DFT results

InP, (110)-oriented film, about 8 Å thick by PBEsol -> E_vac − E_CBM 3.97 eV
(111) Cu3Au-type ScIr3 surface, 6.7 Å film by r2SCAN (remark: doubtful: it includes the strain energy of another functional's geometry) -> γ_surf 2.19 J/m2
(010) monoclinic NiAl3 surface (C2/m, no. 12), 6.9 Å film by r2SCAN -> mean density of states in a window of roughly ±0.2 eV centred on EF 0.455 states/eV per atom
CdHgSe2 (P3m1), (11-20) surface, 8.8 Å film by r2SCAN -> calculated Eg (direct) 1.349 eV
(100) orthorhombic TiNiGe2 surface (Pmn2_1, no. 31), 7.7 Å film by MACE-MPA-0 (machine-learned potential) -> γ_surf 1.24 J/m2
tetragonal RbK2TaO8 (I-4, no. 82) by PBEsol -> me* 1.47 m_e
orthorhombic Li2CaNb2O7 (Cmcm, no. 63) by MACE-MPA-0+D3(BJ) (machine-learned potential) -> largest normal-mode wavenumber at the simulation cell's Brillouin-zone center 870.9 1/cm
TaWN2 (Imm2), (100) surface, 8.7 Å film by r2SCAN -> mean nearest-neighbor separation 2.132 angstrom, film thickness (nucleus to nucleus) 7.135 angstrom, shortest interatomic distance 2.062 angstrom